Simulation summary

- the gas-phase dissociative ionization e⁻ + CHClBrI → CClBrI + H⁺ + 2 e⁻: PBE0-D3(BJ)//ωB97X-D3(BJ) thermochemical threshold energy at 0 K 17.37 eV
- 3R-MoS2 (R3m), Ta on Mo's site: r2SCAN+rVV10 with HSE06 band edges + a hydrogenic model with r2SCAN's band mass (remark: spin-orbit coupling matters here, and is left out; less sure for a partly filled d or f shell; this method missed its lab check) transition level above valence band (0/-1) 0.08 eV, transition level below conduction band (0/-1) 1.34 eV
- otherwise clean InP(001)-2×4 with mixed dimers, reaction C2H5* → C2H5(g) (desorption of a radical) at a surface In atom, a neighbouring P bears nothing, 2.77 nm² cell: r2SCAN+rVV10 (remark: not checked against measurements) desorption energy 0.92 eV
- gas-phase reaction VCl2 → VCl + Cl: PBE0-D3(BJ) V-Cl distance to the leaving ligand in the reactant 2.190 Å, total Wiberg-Mayer bond order to the leaving ligand 0.82, relaxed force constant of the bond that breaks 224 N/m, Bader charge on the leaving ligand in the reactant -0.67 e, electronic dissociation energy to unrelaxed fragments 462 kJ/mol
- acid hydrolysis of the Si–C bond in Si(OH)3-CH2SiH3 (a cluster model of SiC or SiCO) by H3O⁺ in aqueous solution, no further explicit waters, etchant at 1 mol/L, direct path with no adduct: DLPNO-CCSD(T)/CBS//B3LYP-D4 plus ωB97M-V/SMD solvation (remark: this method missed its lab check; with so few waters the separated reactants lie too high, so the etchant seems too reactive) Gibbs energy barrier at 25 °C (largest rise from the reactants or any minimum reached first) 129.0 kJ/mol, log10 of the Eyring rate per bond in s⁻¹ (25 °C, 1 mol/L of etchant) -9.8
- an isolated pair of neutral Cs and Lu atoms, lowest electronic state found, relative to the separate atoms: scalar-relativistic ωB97M-V (remark: not checked against measurements) interaction energy (0.9 Å apart) 469.1 eV, interaction energy (1 Å apart) 304.2 eV, interaction energy (1.1 Å apart) 201.9 eV, interaction energy (1.2 Å apart) 136.8 eV, interaction energy (1.3 Å apart) 94.94 eV, interaction energy (1.4 Å apart) 66.00 eV
- isolated system of one neutral magnesium atom and one neutral tin atom, pair energy minus the sum of the isolated-atom energies, lowest state found: scalar-relativistic LDA (remark: not checked against measurements) interaction energy (1.8 Å apart) 4.235 eV, interaction energy (2 Å apart) 1.235 eV, interaction energy (2.2 Å apart) -0.316 eV, interaction energy (2.4 Å apart) -1.035 eV
- OH-covered amorphous SiO2 (4.1 nm⁻²), etch step (*O)2SiF2 + H2O(g) → (*O)SiF2(OH) + *OH (H2O breaking the Si-O back bond; once the site has reacted with 1 HF), site with one Si atom initially bonded to two F (1.57, 1.58 Å) and two O (1.59, 1.61 Å), 1.45 nm² surface cell: r2SCAN+rVV10 (remark: one patch of a glass that a learned potential made; one site of one small amorphous model; the surface is metastable, as it has a lower form) Bader charge of the reacting Si atom at the transition state 3.37 e, Bader charge of the reacting H atom at the transition state 0.67 e
- R3m InGaZnO4 with 11.1% of the In atoms replaced by Sb (1.4×10²¹ cm⁻³), crystal with separate Ga and Zn layers, neutral dopants in a periodic supercell, undoped r2SCAN lattice parameters, without SOC: HSE06 on r2SCAN geometries (remark: not checked against measurements) shift of the valence band edge on doping (aligned at the host's cores) -0.010 eV, spectral weight kept by the valence band edge 99 %, share of the valence band edge on Sb 0.1 %
- amorphous HfO2 with 6.7×10¹⁴ OH/cm², reaction O-H* + Hf(NEtMe)4 → O-Hf(NEtMe)3* + HNEtMe (Hf(NEtMe)4 = tetrakis(ethylmethylamido)hafnium) at a full inhibitor layer of (dimethylamino)trimethylsilane (bound by SiMe3(NMe2) + H* → SiC3H9* + C2H7N; 2.5 per nm²), simulation cell cross-section 1.19 nm²: rev-vdW-DF2//r2SCAN+rVV10 (remark: not checked against measurements; a surface atom is drawn up, over an unknown barrier; one patch of a glass that a learned potential made; other bonds change too) reaction energy (from the separated reactants to the separated products) 0.66 eV
- amorphous In-Ga-Zn oxide (In:Ga:Zn = 1:2:1), Ga atom (bonded to 5 O; 4.00 Å from the defect) at interstitial H (charge +1; as a hydroxyl; nearest metals Ga at 2.3 Å, Zn at 2.4 Å, Ga at 2.5 Å, Zn at 2.7 Å and Ga at 2.9 Å): LAK on r2SCAN geometries (remark: such values missed their lab check; a learned potential made the glass) quadrupole coupling C_Q of ⁷¹Ga 12.7 MHz
- perovskite-type SrTiO3 in which lanthanum replaces 1 of the strontium atoms and nitrogen replaces 1 of the oxygen atoms in 8 formula units, most stable configuration found, fully relaxed, P1 symmetry, pseudocubic a ≤ b ≤ c: r2SCAN+rVV10 (remark: not checked against measurements; functionals disagree on whether it's polar; omits the quantum motion that keeps real SrTiO3 non-polar; includes local shifts around the defects) mean polar displacement of Ti along a 0.016 Å, mean polar displacement of Ti along b 0.025 Å, mean polar displacement of Ti along c 0.034 Å
- hydrogenated amorphous silicon carbonitride (SiCN:H) with 21% H (modelled as Si46N32C26H28), reaction Si-H + NH3 → Si-NH2 + H2 of one molecule with one Si-H bond, at one 1.47 Å bond picked as typical, with the attacked Si bonded to 1 H, 2 N and 1 C, and the leaving H to 1 Si: transition-state theory on r2SCAN+rVV10 (remark: not checked against measurements; the glass is a bond-switching model; other bonds change too; this glass's gap and easiest reactions may be those of defects; may be several orders of magnitude too high; the highest of 2 saddles; no tunnelling or back reaction) log10 of the rate constant in s⁻¹ (once the molecule is beside the bond, 25 °C) -17.1, log10 of the rate per bond in s⁻¹ (in equilibrium with the gas at 1 bar, 25 °C) -32.1
- ordered Hf0.5Zr0.5O2 (Pc, #7), hafnium-site lanthanum, polar orthorhombic phase, Hf and Zr in alternate (001) planes, charge -1, atom: O with 2 Zr at 2.11 to 2.24 Å, 1 Hf at 2.15 Å and 1 La at 2.43 Å, 2.4 Å from the defect: r²SCAN Bader charge of O (ground state) -1.35 e, change in the Bader charge of O (from the perfect crystal) -0.01 e
- amorphous Ta2O5 with 4.7×10¹⁴ OH/cm², reaction O-H* + Ru(EtCp)2 → O-Ru(EtCp)* + EtCpH (Ru(EtCp)2 = bis(ethylcyclopentadienyl)ruthenium) at a full inhibitor layer of butylphosphonic acid (bound by BuPO3H2 + OH* → PC4H10O3* + H2O; 4.7 per nm²), less one molecule per cell,, simulation cell cross-section 1.27 nm²: optB88-vdW//r2SCAN+rVV10 (remark: not checked against measurements; one patch of a glass that a learned potential made; the reference layer relaxed to a lower form; the slab has a lower form) reaction energy (from the separated reactants to the adsorbed products) 1.28 eV
- Mg atom inserted into amorphous SiBCN containing 8% H, total cell charge 0, mean over cells of the lowest-energy site: r²SCAN (remark: the glass is a bond-switching model; the guest binds to a flaw of the glass in some cells) Bader charge of Mg 1.72 e, net spin moment 0 μB